First-principles data

an excess W atom dissolved in methylated organosilicate (SiCOH), one –CH3 per Si (q = 0, ensemble mean over amorphous models, lowest-energy site in each) was studied in r2SCAN (remark: the glass is a bond-switching model), where its Bader effective charge of W, positive for electron loss equals 1.78 e and its net spin moment equals 0.0 μB.
interstitial W in amorphous GeS$_2$ (q = +3, ensemble mean over amorphous models, lowest-energy site in each) was studied in r2SCAN (remark: a learned potential made the glass; charge or spin leaves the guest in some cells; the guest binds to a flaw of the glass in some cells), where its Bader effective charge of W, positive for electron loss equals 1.77 e and its net spin moment equals 1 μB.